As measured, Sb2S3 (Pnma) has a smallest direct gap of 1.72 eV (single crystal, optical absorption). Calculations on Sb2S3 (space group R-3m) with HSE yield a calculated smallest direct gap of 0.569 eV.
With SevenNet-0 (machine-learned potential), we obtain for tetragonal Fe2PtMn9 (space group #123) (uniaxially strained by +3% along [100]) a volume of 11 Å³/atom.
Calculations on tetragonal BTiN2Cl (space group #119) with vdW-DF-cx yield a hole mass (harmonic mean over directions) of 0.773 m_e.
With PW91, we obtain for hexagonal tungsten monophosphide (space group #187) a density of states within about 0.2 eV of the Fermi level of 0.379 states/eV per atom and a mean Fermi velocity of 6.846 10⁵ m/s.
With GGA-PBEsol, we obtain for orthorhombic PtCoCuAl (space group #47) (pressure: 9 GPa) a volume of 12 Å³/atom.
Calculations on GaAl3O6 (space group Cm) (+1% biaxial strain in the (100) plane) with GGA-PBE yield a volume of 10 Å³/atom.
With GGA-PBE, we obtain for Al3PAs2 (space group I-4m2) a lowest optical phonon at the zone centre (negative if imaginary) of 92.40 cm⁻¹, a mean electronic relative permittivity of 9.065 and a long-wavelength refractive index (mean over directions) of 3.011.
Calculations on diamond-cubic Ge (space group Fd-3m) with r2SCAN+D3(BJ) yield a calculated smallest direct gap of 0.362 eV.
With GGA-PBE, we obtain for tetragonal SnNiPF (space group #123) a density of states within about 0.2 eV of the Fermi level of 1.077 states/eV per atom, a mean Fermi velocity of 2.305 10⁵ m/s, a spin polarisation near the Fermi level of -79.40 %, a shear modulus (Hill average) of 26.99 GPa, a Young's modulus (Hill average) of 70.91 GPa and an elastic constant C11 of 77.79 GPa.
With GGA-PBE, we obtain for RbLiH2 (space group P4/mmm) a calculated smallest direct gap of 2.005 eV.
Calculations on orthorhombic In3GaPSb3 (space group #25) (uniaxially strained by +1.2% along [001]) with PET-MAD-S 1.6 (machine-learned potential) yield a volume of 31 Å³/atom.
Calculations on trigonal GeSSe (space group #156) with LDA yield a shear modulus (Hill average) of 21.89 GPa, a Young's modulus (Hill average) of 56.88 GPa, an elastic constant C11 of 131.6 GPa, an elastic constant C12 of 46.31 GPa, an elastic constant C13 of 33.22 GPa and an elastic constant C33 of 36.14 GPa.